Calculated properties

Calculations on the etch step (*Ge)3GeCl + H2O(g) → (*Ge)2GeCl(OH) + *GeH (H2O breaking the Ge-Ge back bond) on Ge(111) with one H on each top Ge atom (surface area of 1.25 nm² per cell) with RPBE//r²SCAN+rVV10 (remark: r2SCAN+rVV10 missed its lab check on barriers) yield an activation barrier (from the adsorbed state) of 2.49 eV, a transition-state energy (relative to the separated reactants) of 2.47 eV and a reverse barrier of 1.15 eV.